Task: estimate the transition-state theory on optB88-vdW//r2SCAN+rVV10 result for tetrakis(dimethylamido)hafnium adsorbed on a full inhibitor layer of 1-octanethiol (bound by OctSH → C8H17S* + ½ H2; 6.1 per nm²), less one molecule per cell, on bare W(110) surface (1.48 nm² cell, gas at 10 Pa) (remark: not checked against measurements; with estimated vibrations).
Answer: log10 of the equilibrium fractional coverage by the intact molecule, ignoring reactions (250 °C) -8.4

Q: What does transition-state theory on r2SCAN+rVV10 give for bis(2,4-dimethylpentadienyl)ruthenium adsorbed on a full inhibitor layer of butanethiol (bound by BuSH → C4H9S* + ½ H2; 6.1 per nm²) on bare Cu(111) surface (1.48 nm² cell, gas at 10 Pa) (remark: not checked against measurements; with estimated vibrations)?
A: The log10 of the equilibrium fractional coverage by the intact molecule, ignoring reactions (250 °C) is -11.9.

Q: What does transition-state theory on optB88-vdW//r2SCAN+rVV10 give for bis(cyclopentadienyl)dimethylhafnium adsorbed on a full inhibitor layer of acetic acid (bound by AcOH → C2H3O2* + ½ H2; 7.6 per nm²), less one molecule per cell, on bare Ru(0001) surface (1.57 nm² cell, gas at 10 Pa) (remark: not checked against measurements; with estimated vibrations)?
A: The log10 of the equilibrium fractional coverage by the intact molecule, ignoring reactions (250 °C) is -8.6.

Task: estimate the transition-state theory on HSE06-D3(BJ)//r2SCAN+rVV10 result for MoCl5 adsorbed on a full inhibitor layer of butanethiol (bound by BuSH + OH* → C4H9S* + H2O; 3.1 per nm²), less one molecule per cell, on amorphous Ta2O5 with 4.7 OH per 100 Å² of surface (1.27 nm² cell, gas at 10 Pa) (remark: not checked against measurements; one patch of a glass that a learned potential made; the slab has a lower form; with estimated vibrations).
Answer: log10 of the equilibrium fractional coverage by the intact molecule, ignoring reactions (400 °C) -2.2

Task: estimate the transition-state theory on rev-vdW-DF2//r2SCAN+rVV10 result for MoO2Cl2 adsorbed on a full inhibitor layer of butanethiol (bound by BuSH → C4H9S* + ½ H2; 5.0 per nm²), less one molecule per cell, on Mo(110), with half a layer of O in threefold hollows (2×1) (1.82 nm² cell, gas at 10 Pa) (remark: not checked against measurements; the reference layer relaxed to a lower form; with estimated vibrations).
Answer: log10 of the equilibrium fractional coverage by the intact molecule, ignoring reactions (400 °C) -9.2

Q: What does transition-state theory on r2SCAN+rVV10 give for tetrakis(dimethylamido)hafnium adsorbed on a full inhibitor layer of aniline (bound by aniline + OH* → C6H6N* + H2O; 4.9 per nm²), less one molecule per cell, on hydroxylated wurtzite ZnO(0001), with 5.6 bridging OH per nm² (1.44 nm² cell, gas at 10 Pa) (remark: not checked against measurements; the polar slab has an unscreened field; with estimated vibrations)?
A: The log10 of the equilibrium fractional coverage by the intact molecule, ignoring reactions (250 °C) is -9.4.

Q: What does transition-state theory on rev-vdW-DF2//r2SCAN+rVV10 give for Mo(CO)6 adsorbed on a full inhibitor layer of isopropanol (bound by iPrOH → C3H7O* + ½ H2; 5.0 per nm²), less one molecule per cell, on clean TiN(100) surface (1.78 nm² cell, gas at 10 Pa) (remark: not checked against measurements; with estimated vibrations)?
A: The log10 of the equilibrium fractional coverage by the intact molecule, ignoring reactions (250 °C) is -14.4.

Q: What does transition-state theory on optB88-vdW//r2SCAN+rVV10 give for MoCl5 adsorbed on a full inhibitor layer of (dimethylamino)trimethylsilane (bound by SiMe3(NMe2) → SiC5H14N* + H*; 2.7 per nm²), less one molecule per cell, on clean CoSi2(111) surface with Si-Co-Si trilayer termination (1.10 nm² cell, gas at 10 Pa) (remark: not checked against measurements; the adsorbed precursor is ionized, so this holds only at about one per cell; with estimated vibrations)?
A: The log10 of the equilibrium fractional coverage by the intact molecule, ignoring reactions (400 °C) is -2.1.

Task: estimate the transition-state theory on HSE06-D3(BJ)//r2SCAN+rVV10 result for MoCl5 adsorbed on a full inhibitor layer of acetic acid (bound by AcOH + OH* → C2H3O2* + H2O; 4.1 per nm²) on amorphous MoO3 with 4.1 OH per nm² (a model of molybdenum's native oxide) (1.46 nm² cell, gas at 10 Pa) (remark: not checked against measurements; a structure isn't fully relaxed; one patch of a glass that a learned potential made; the reference layer relaxed to a lower form; with estimated vibrations).
Answer: log10 of the equilibrium fractional coverage by the intact molecule, ignoring reactions (400 °C) -7.3

Q: What does transition-state theory on r2SCAN+rVV10 give for tricarbonyl(1,3-cyclohexadiene)ruthenium adsorbed on bare Co(0001) surface (0.84 nm² cell, gas at 10 Pa)?
A: The log10 of the equilibrium fractional coverage by the intact molecule, ignoring reactions (250 °C) is 0.0.

Task: estimate the transition-state theory on ωB97M-V//r2SCAN+rVV10 result for (cyclopentadienyl)tris(dimethylamido)hafnium adsorbed on a full inhibitor layer of 1,2,4-triazole (bound by triazole + OH* → C2H2N3* + H2O; 4.2 per nm²), less one molecule per cell, on amorphous HfO2 with 6.7 OH per 100 Å² of surface (1.19 nm² cell, gas at 10 Pa) (remark: not checked against measurements; one patch of a glass that a learned potential made; with estimated vibrations).
Answer: log10 of the equilibrium fractional coverage by the intact molecule, ignoring reactions (250 °C) -5.6

Task: estimate the transition-state theory on rev-vdW-DF2//r2SCAN+rVV10 result for tetrakis(dimethylamido)hafnium adsorbed on a full inhibitor layer of 3-hexyne (bound by hexyne → C6H9* + ½ H2; 3.2 per nm²), less one molecule per cell, on bare cubic TaN(100), distorted (1.54 nm² cell, gas at 10 Pa) (remark: not checked against measurements; its electronic state is in doubt; the ideal slab's distortion is peculiar to this cell; with estimated vibrations).
Answer: log10 of the equilibrium fractional coverage by the intact molecule, ignoring reactions (250 °C) -7.7